Calculated properties

We ran r2SCAN on ordered Sn<sub>0.625</sub>Si<sub>0.375</sub> (space group No. 115) (shear strain of +1.12% between the [110] and [001] directions) and found that its density of states within about 0.2 eV of the Fermi energy is 0.079 states/eV per atom, its E<sub>strain</sub> is 0.450 meV/atom and its shear stress τ is 0.442 GPa.

We ran PBEsol+DMFT on Ba<sub>3</sub>Nb<sub>2</sub>HfO<sub>9</sub> (space group No. 164) and found that its largest persistent d-electron local moment in the paramagnet is 0.293 μB, its largest instantaneous d-shell moment m<sub>inst</sub> is 1.487 μB and its effective mass enhancement is 1.316.

When KLa2NbO6 (space group C2/m) is calculated with r2SCAN, the average volume per atom is 15.8 Å³ per atom.

We ran r2SCAN on Pd<sub>5</sub>AgSe (space group No. 123) and found that its heat of formation is -0.15 eV per atom.

When ordered Cd<sub>0.4</sub>Zn<sub>0.6</sub>S<sub>0.4</sub>Te<sub>0.6</sub> (space group No. 160) is calculated with Stillinger-Weber (force field), the C<sub>44</sub> is 24.98 GPa, the Poisson's ratio from the Hill-averaged bulk and shear moduli is 0.311, the longitudinal wave speed c<sub>L</sub> in a polycrystal is 4.332 km s⁻¹, the polycrystalline transverse sound velocity is 2.270 km s⁻¹ and the Debye characteristic temperature from elastic data is 252.8 K.

We ran SCAN on Ag<sub>2</sub>CuIn (space group No. 123) (remark: doubtful) and found that its average electron speed at the Fermi level is 12.31 10⁵ m/s.

When α-oxygen (O) (input structure in space group C2/m) is calculated with rVV10+SOC, the maximum atom-resolved spin moment is 0.808 μB and the max. abs. orbital moment on a single atom is 0.000 μB.

We ran PBEsol on TiIrSi (space group No. 62) (at 15 GPa) and found that its density of states within about 0.4 eV of the Fermi energy is 0.608 states/eV per atom.